Computed values

[ωB97M-V//ωB97X-D3(BJ)] gas-phase ligand exchange Nb((CH3)3CN)(N(CH3)2)3 + BH3 → NbH((CH3)3CN)(N(CH3)2)2 + BH2N(CH3)2 (remark: not checked against measurements): transition-state enthalpy at 298 K (relative to the separated reactants, singlet path, step 2 of 2) = -89.6 kJ/mol